Calculated properties

* low-density a-InGaZnO$_4$ model with ρ = 5.53 g·cm⁻³, O atom (bonded to 1 In, 1 Ga and 1 Zn; 2.90 Å from the defect) at interstitial H (charge -1; as H on metal; nearest metals In at 1.8 Å, In at 2.0 Å, In at 3.3 Å, Zn at 3.4 Å and Ga at 3.4 Å): r2SCAN (remark: not checked against measurements; a learned potential made the glass; usually not the lowest form at this charge; without the cell's charged background, about 0.2 eV higher per unit of positive charge; with the core hole its sign may differ) O 1s binding energy shift without final-state effects, relative to the O average in the defect-free film -0.01 eV, initial-state contribution to the O 1s binding energy shift, referenced to the same atom with no defect present 0.02 eV